Computed values

[r2SCAN+rVV10] NbRu2Fe (P4/mmm): density of states within about 0.4 eV of the Fermi level = 0.561 states/eV per atom, spin polarisation near the Fermi level = -26.08 %, largest spin moment on one atom = 3.444 μB